First-principles data

a single Ru adatom at a close-packed step of V(110) by PBEsol => nearest-neighbor V distance at the step foot 2.23 Å, Bader charge at the step's foot -1.05 e, absolute value of the Hirshfeld magnetic moment at the step's foot 0.00 μ_B